DFT results

r2SCAN+rVV10 gives Ni3AgIn4 [Im-3m] (+2.25% shear strain between [001] and [110]) a density of states within about 0.2 eV of the Fermi energy of 0.358 states/eV per atom, an energy relative to the unstrained structure of 1.256 meV atom⁻¹ and a stress in shear of 1.212 GPa.